First-principles data

We ran r2SCAN on Hf4CrZn3 in P4/mmm and found that its volume per atom is 17.6 A^3/atom. We ran r2SCAN on Ta6Mo3Fe in P2_1/m and found that its volume per atom is 16.5 A^3/atom.